When a random substitutional alloy of InGaAs (37.8% In) [F-43m] is calculated with r2SCAN+rVV10, the ΔE_mix is 17.7 meV/atom, the solid-solution interaction parameter W is 0.150 eV per shared site, the ρ is 5.48 g/cm³ and the (V − V_Vegard)/V_Vegard is -0.1 %.
When a random substitutional alloy of GaAlAs (63.6% Ga) [F-43m] is calculated with DFT (r2SCAN), the ΔE_mix is 3.1 meV/atom, the solid-solution interaction parameter W is 0.026 eV per shared site, the ρ is 4.70 g/cm³ and the (V − V_Vegard)/V_Vegard is 0.0 %.
We ran DFT (r2SCAN) on a random alloy of ZnAl0.75Ga1.25O4 [Fd-3m] and found that its ΔE_mix is 5.5 meV/atom, its solid-solution interaction parameter W is 0.082 eV per shared site, its ρ is 5.63 g/cm³ and its (V − V_Vegard)/V_Vegard is 0.0 %.
When a random substitutional alloy of Ni₀.₇₅Co₀.₂₅O [Fm-3m] is calculated with r2SCAN+U, the ΔE_mix is 3.1 meV/atom, the solid-solution interaction parameter W is 0.033 eV per shared site, the ρ is 6.69 g/cm³ and the (V − V_Vegard)/V_Vegard is 0.0 %.